Calculated properties

Compound, Symmetry, Method, Remark, Energy of mixing from Ba3MgO and Ba3PbO in the Pm-3m structure [meV/atom]
cubic Ba6MgPbO2, #225, WC, doubtful, 24.80